Computed values

At the DFT (r2SCAN) level, TaReSi (space group Ima2) (+1.5% equibiaxial strain in (100)) (remark: doubtful: a label or description may not fit the structure that was computed) shows a longest distance from Re to its first shell of neighbours of 3.020 Å.